Simulation summary

PBEsol ΔSCF on r2SCAN+rVV10 geometries gives a surface In atom (bonded to 5 O, and to N of the adsorbate; 1.2 Å below the adsorbate-free surface's top heavy atom) beside intact adsorbed pyridine on bare bixbyite In2O3(111) (coverage 0.56 per nm²) (remark: its calibration, in a metal, may not carry over) an In 3d5/2 binding energy (referenced to the vacuum level of the adsorbate-free surface, calibrated to one measured line) of 449.50 eV.

HSE06 ΔSCF on r2SCAN+rVV10 geometries gives a surface In atom (bonded to 2 P, and to F and N of the adsorbate; 0.5 Å below the adsorbate-free surface's top heavy atom) beside reacted NF3 (split into N (on In and P), 2 × F (on P) and F (on In)) on bare InP (110) substrate (adsorbate coverage of 0.68 per nm²) (remark: its lab check passed, but had no case like this; its calibration, in a metal, may not carry over; other products may be lower) an In 3d5/2 binding energy (referenced to the vacuum level of the adsorbate-free surface, calibrated to one measured line) of 449.33 eV.

PBEsol ΔSCF on r2SCAN+rVV10 geometries gives a surface In atom (bonded to 5 O; 3.8 Å below the adsorbate-free surface's top heavy atom) beside the adsorbed product of the step O-H* + O-AlCl2* → (O)2AlCl* + HCl (earlier: AlCl3 monomer binds at O-H and loses Cl as HCl) on amorphous InGaZnO4 with 6.9 OH per nm² (coverage 0.86 per nm²) (remark: its lab check passed, but had no case like this; one small patch, and a learned potential made the glass; the surface is metastable, as it has a lower form; its calibration, in a metal, may not carry over; the product may have lower forms) an In 3d5/2 binding energy (referenced to the vacuum level of the adsorbate-free surface, calibrated to one measured line) of 449.01 eV.

r2SCAN ΔSCF on r2SCAN+rVV10 geometries predicts that an In atom (in C2H6In; bonded to 2 C, and to 2 O of the surface) of the adsorbed product of the step O-H* + InMe3 → O-InMe2* + CH4 on α-quartz SiO$_2$(0001) with a geminal silanol surface concentration of 9.7 × 10¹⁴ cm⁻² (adsorbate coverage of 0.70 per nm²) (remark: its lab check passed, but had no case like this; its calibration, in a metal, may not carry over; the product may have lower forms) has an In 3d5/2 binding energy (referenced to the vacuum level of the adsorbate-free surface, calibrated to one measured line) of 450.52 eV.

PBEsol ΔSCF on r2SCAN+rVV10 geometries predicts that an In atom (in C2H6In; bonded to 2 C, and to 2 O of the surface) of reacted InMe3 (split into C2H6In (on O) and CH3 (on Al)) on bare a-Al$_2$O$_3$ (adsorbate coverage of 0.90 per nm²) (remark: its lab check passed, but had no case like this; one small patch, and a learned potential made the glass; its calibration, in a metal, may not carry over; other products may be lower) has an In 3d5/2 binding energy (referenced to the vacuum level of the adsorbate-free surface, calibrated to one measured line) of 450.37 eV.